With B3LYP, we obtain for Pb2Hg3Te5 (I-4m2) a computed minimum direct band gap of 1.336 eV.

With B3LYP, we obtain for PbMg5Se4Te2 (P3m1) a computed minimum direct band gap of 2.649 eV.

With HSE, we obtain for tribarium silicate (Ba3SiO5) (I4/mcm) a computed minimum direct band gap of 5.091 eV.

Calculations on TlSe-type In0.5Ga0.5Se (I4/mcm) (+3.6% (001) biaxial strain, out-of-plane dimension fixed) with HSE yield a computed minimum direct band gap of 0.562 eV, an elastic strain energy of 11.23 meV/atom and an average in-plane stress (tensile positive) of 1.740 GPa.

With LAK, we obtain for monocalcium aluminate (CaAl2O4) (P2_1/m) a computed minimum direct band gap of 5.939 eV.

With LDA (VWN), we obtain for ordered InSe0.5S0.5 (R3m) a computed minimum direct band gap of 0.376 eV.

With r²SCAN, we obtain for an ultrathin sheet of ordered HfSe0.75Te1.25 (+1.5% in-plane biaxial strain) a computed minimum direct band gap of 0.419 eV.

With HSE, we obtain for wolframite-type gallium tantalate (P2/c) (biaxially strained by -2% in the (010) plane) a computed minimum direct band gap of 5.549 eV, an elastic strain energy of 10.47 meV/atom and an average in-plane stress (tensile positive) of -7.981 GPa.

With HSE, we obtain for K4F3Br (Pmmm) a computed minimum direct band gap of 5.831 eV.

Calculations on ordered In0.6Al0.4As0.6Sb0.4 (Imm2) with r2SCAN+D3(BJ) yield a computed minimum direct band gap of 0.571 eV.

With HSE, we obtain for ordered AgAl0.5Ga0.5S2 (I-42m) a computed minimum direct band gap of 2.238 eV.

With PBEsol+D3, we obtain for magnesium hexafluorostannate (MgSnF6) (R-3) (remark: doubtful: it relaxed to a cell whose proportions differ from the given one's by over 8%) a computed minimum direct band gap of 4.691 eV.

With LDA (VWN), we obtain for ScAl6GaAs8 (P3m1) a computed minimum direct band gap of 1.039 eV.

Calculations on CuAgIn2S3Te (Cm) with sX-LDA yield a computed minimum direct band gap of 0.706 eV.

Calculations on ordered In0.5Ga0.5S0.5Se0.5 (R3m) (biaxially strained by -0.8% in the (0001) plane) with r2SCAN+D3(BJ) yield a computed minimum direct band gap of 1.222 eV.

With B1WC, we obtain for CaSc2Te4 (I422) a computed minimum direct band gap of 1.570 eV.